DFT results

According to r2SCAN+rVV10, Y2SiAt2 (R-3m, #166) has a formation energy from the elements of -1.19 eV atom⁻¹.